First-principles data

| Crystal | Case | Method | Remark | Computed band centre of the majority-spin Se p impurity band in the band gap above the VBM [eV] | Computed E_min − E_VBM of the majority-spin Se p in-gap band [eV] | Computed top of the majority-spin Se p level in the gap above the valence band edge [eV] | Degree of filling of the majority-spin selenium p level in the forbidden gap [%] | Percentage of the majority-spin Se p in-gap level residing on the Se atom [%] |
|---|---|---|---|---|---|---|---|---|
| Se-doped AlN (P63mc, 6.25% of N sites substituted, 3.0×10²¹ cm⁻³) | periodic neutral impurities, r2SCAN lattice of the undoped host, spin-orbit coupling neglected | LAK on r2SCAN geometries | not checked against measurements; the structure may be peculiar to so small a cell | 0.05 | -0.51 | 0.50 | 100 | 33 |